Simulation summary

SCAN gives TiTa in Pm-3m (remark: doubtful: it includes the strain energy of another functional's geometry) a ΔE relative to P6̄m2 of -37.89 meV atom⁻¹.
MACE-MPA-0 (machine-learned potential) gives CoPtNi in No. 44 (+2% biaxial strain in the (001) plane) an average volume per atom of 13 Å³/atom.
MACE-MPA-0 (machine-learned potential) predicts that YTlGe in No. 63 has a K0 of 56 GPa.
Measurements on MgAg (Pm-3m) find a = 3.32 Å (B2) and a density of 6.05 g/cm³ (beta', single crystal, 250 K). DFT (PBEsol) predicts that B2 MgAg in Pm-3m has a lattice parameter a of 3.283 Å, a theoretical density of 6.202 g/cc and an average nearest-neighbor distance ⟨dNN⟩ of 2.843 Å.